Compound; Space group; System; Theory; Remark; Result
Ta2N; P-3m1; free-standing 0.47 nm diameter [2-1-10] nanowire, 4 atoms per repeat, as Ta2N2; r2SCAN; magnetic here, unlike the bulk, perhaps spuriously; N(E_F) (with broadening, E_F within the gap) 0.0370 states/(eV atom)
orthorhombic zirconium disilicide (ZrSi2); No. 63; self-supporting film (orientation (001), thickness 0.73 nm), 4 atomic layers; RPBE on rescaled r²SCAN geometries; -; g(E_F), electronic density of states per atom at the Fermi level 0.413 states/(eV atom)
cubic molybdenum (Mo); No. 229; randomly distributed substitutional Ti on Mo sites, 6.0 per 100 lattice sites; r²SCAN on PBEsol geometries; -; g(E_F), electronic density of states per atom at the Fermi level 0.50 states/(eV atom)
non-crystalline Ti30Al45C25; -; melt-quenched; r²SCAN on PBEsol geometries; "some light atoms bonded to each other; a learned potential made the glass"; electronic DOS N(ε_F) per atom 0.45 states/(eV atom)
Cu3Al; Pmmn; free-standing 0.47 nm diameter [100] nanowire, with the a axis shorter than b, 6 atoms per repeat, as Al2Cu4; r2SCAN; -; g(E_F), electronic density of states per atom at the Fermi level 0.390 states/(eV atom)
non-crystalline Ir45Ta30N25; -; melt-quenched; r²SCAN on PBEsol geometries; a learned potential made the glass; electronic DOS N(ε_F) per atom 0.45 states/(eV atom)
cubic tungsten (W); No. 229; randomly distributed substitutional Ti on W sites, 6.0 per 100 lattice sites; r²SCAN on PBEsol geometries; -; g(E_F), electronic density of states per atom at the Fermi level 0.36 states/(eV atom)
cubic gold (Au); No. 225; self-supporting film (orientation (111), thickness 0.71 nm), 3 atomic layers, with 6.8 H atoms/nm² adsorbed in an ordered layer on the top face; RPBE on rescaled r²SCAN geometries; -; DOS at E_F per conductor atom 0.320 states/(eV atom)
non-crystalline Ti45Si30N25; -; melt-quenched; r²SCAN on PBEsol geometries; a learned potential made the glass; electronic DOS N(ε_F) per atom 0.44 states/(eV atom)
hexagonal ruthenium metal (Ru); No. 194; randomly distributed substitutional Ar on Ru sites, 6.2 per 100 lattice sites; PBEsol; -; g(E_F), electronic density of states per atom at the Fermi level 0.90 states/(eV atom)
tetragonal tantalum arsenide (TaAs); No. 109; self-supporting film (orientation (001), thickness 2.34 nm), 16 atomic layers, unlike faces with the top one Ta-terminated; r2SCAN; "a lower magnetic state may have been missed; the relaxation wasn't fully converged; magnetic here, unlike the bulk, perhaps spuriously"; g(E_F), electronic density of states per atom at the Fermi level 0.263 states/(eV atom)
orthorhombic titanium disilicide (TiSi2); No. 70; self-supporting film (orientation (001), thickness 2.98 nm), with a the shortest axis and c the longest, 14 atomic layers, with 5.1 F atoms/nm² adsorbed in an ordered layer on the top face; RPBE on rescaled r²SCAN geometries; -; DOS at E_F per conductor atom 0.420 states/(eV atom)
Ni2Al3; P-3m1; randomly placed N atoms on Ni sites, 6.0 per 100 lattice sites, or 15% of the Ni sites; LDA on PBEsol geometries; many defects may have changed form on relaxing; g(E_F), electronic density of states per atom at the Fermi level 0.27 states/(eV atom)
cubic AlPt; No. 198; self-supporting film (orientation (110), thickness 3.1 nm), 54 atomic layers, both faces Al-terminated and cut 0.65 Å above the next Al/Pt layer; PBEsol on rescaled r²SCAN geometries; -; g(E_F), electronic density of states per atom at the Fermi level 0.228 states/(eV atom)
non-crystalline Ru36Ta54C10; -; melt-quenched; r²SCAN on PBEsol geometries; a learned potential made the glass; electronic DOS N(ε_F) per atom 0.66 states/(eV atom)
non-crystalline Ni54Al36C10; -; melt-quenched; PBEsol; "some light atoms bonded to each other; not fully relaxed; a learned potential made the glass"; electronic DOS N(ε_F) per atom 0.41 states/(eV atom)